Simulation summary

[ωB97X-D3(BJ)] gaseous HfF4(PH3), name: tetrafluoro(phosphine)hafnium: widest F–Hf–P angle = 180 °